We ran RPBE on a Sn-on-Bi substitution in BiO₃Ru (space group R3c) (1 in 6) (remark: doubtful) and found that its density of states within about 0.4 eV of the Fermi energy is 0.577 states/eV per atom.